| Crystal | Symmetry | Functional | Result |
|---|---|---|---|
| Ba4GaBr3 | P2/c | r2SCAN+rVV10 | average volume per atom 38.2 A^3/atom |
| C9H8S3 | P212121 | r2SCAN+rVV10 | formation energy from the elements 0.02 eV/atom |